Calculated properties

According to r²SCAN with independent particles and HSE06's gap, where absorption reaches 1 per μm, LiCuIn2O4 [P-3m1] (remark: by direct transitions alone, 2.31 eV above the indirect gap) has a photon energy at α = 1 × 10⁴ cm⁻¹ of 4.10 eV.